Computed values

EAM (force field) run on Au3Cu4 (#69) finished: volume = 14 Å³ per atom